{"formula": "amorphous Al2O3 on bixbyite In2O3(001)", "case": "O atom (bonded to 1 W at 1.77 Å and 1 In at 2.19 Å with an angle of 147°; bonded to the added W; 0.6 Å into the bixbyite In2O3 from the interface) at W on In's site with added H (charge +3; spin moment 1 μB; at the interface) in a stack", "xc": "r2SCAN ΔSCF on HSE06 geometries", "remark": "atoms' shifts narrowly missed their lab check; one small model of the interface; the mean of any spin-split line; includes a wider rearrangement of the stack", "change in the same atom's O 1s binding energy on introducing the defect [eV]": 1.96}
{"formula": "hexagonal La2O3", "sg": "P-3m1", "case": "Sb on La's site, charge -1, spin 1/2, about Cs symmetry, nucleus: O with 1 Sb at 2.04 Å and 3 La at 2.44 to 2.46 Å, 2.04 Å from the atom with the most spin", "xc": "PBEsol on HSE06 geometries", "remark": "this charge is never the stable one", "¹⁷O hyperfine coupling (A_xx + A_yy + A_zz)/3 [MHz]": -5.55, "anisotropic part b of the ¹⁷O hyperfine interaction (A∥ = a_iso + 2b) [MHz]": -6.73, "¹⁷O quadrupolar coupling constant C_Q [MHz]": -3.97, "Voronoi spin population of the atom [electrons]": 0.053}
{"formula": "bare (-111) surface of monoclinic ZrO₂", "case": "surface Zr atom (bonded to 6 O, and to O of the adsorbate; 1.3 Å below the adsorbate-free surface's top heavy atom; one of 3 alike) beside intact adsorbed Si(OEt)4, coverage 0.75 per nm²", "xc": "r2SCAN+rVV10", "shortest Zr-O bond distance [Å]": 2.03, "distance from Zr to its farthest bonded O neighbor [Å]": 2.27, "distance from surface Zr to the bonded O atom of the adsorbate [Å]": 2.27}
{"formula": "a-Ga-Zn-O (cation ratio Ga:Zn = 2:1)", "case": "Zn atom (bonded to 3 O; to 4 O without the defect; 2.09 Å from the defect) at an O vacancy with one H 3.4 Å away (charge +1; as H on metal; the missing O was bonded to 2 Ga and 1 Zn; the metals nearest to the vacant site are Ga at 1.7 Å, Ga at 2.0 Å, Zn at 2.1 Å, Ga at 3.3 Å and Zn at 3.4 Å)", "xc": "DFT (r2SCAN)", "remark": "not checked against measurements; a learned potential made the glass; without the cell's charged background, about 0.2 eV higher per unit of positive charge; with the core hole its sign may differ", "initial-state Zn 1s core-level binding energy shift relative to the Zn average in the defect-free film [eV]": 1.03, "Zn 1s binding energy shift without final-state effects, relative to the same atom in the absence of the defect [eV]": 0.78}